PBE+D3(BJ) run on tetragonal CdSn3Cu2O6 (P4mm), -1.5% biaxial strain in the (001) plane finished: cell parameter a = 3.827 Å, unit cell dimension c = 11.97 Å, theoretical density = 6.554 g/cc, mean nearest-neighbour (NN) spacing = 2.090 Å, shortest Sn–X distance (X in the first shell) = 2.209 Å, longest Sn–X distance (X = first-shell neighbor) = 2.287 Å